First-principles data

| crystal | symmetry | system | method | calculated band gap [eV] | expt. |
|---|---|---|---|---|---|
| KFeO3 | R-3 | - | hybrid DFT (HSE06) | 2.31 | - |
| Ba2NiPtRu2Ge4 | P-4m2 | +2.25% biaxial strain in the (001) plane | rSCAN | 0.00 | - |
| C14H4S12 | P-1 | - | r2SCAN+D3(BJ) | 1.20 | - |
| triclinic C6H16CoN10O8 | P-1 | +3.6% equibiaxial strain in (001), other strain components zero | HSE06+D3 | 5.05 | - |
| orthorhombic BaSr3O3 | Imm2 | ε_biax = -0.5% in the (001) plane | BEEF-vdW | 0.41 | - |
| orthorhombic Mn2IrCo2PdAl2 | Pmmm | - | DFT (r2SCAN) | 0.00 | - |
| tetragonal Mo5Ge3 | I4/mcm | +0.75% [100]/[001] shear strain | HISS | 0.00 | unstrained Mo5Ge3 (I4/mcm): band gap = 0 eV (metallic, no gap) |
| trigonal Sn4S5Se2Te | P3m1 | [11-20] axis strained uniaxially by -0.75% | HSE06+D3(BJ) | 0.00 | - |